monoclinic Sn$_4$PdNi$_3$ [P2$_1$/m] was studied in DFT (r2SCAN), where its crystallographic density D$_x$ equals 8.84 g cm⁻³, its energy relative to competing phases equals 13 meV per atom, its atomization energy per atom equals 4.16 eV/atom and its DOS(E$_F$) equals 0.47 per eV per atom.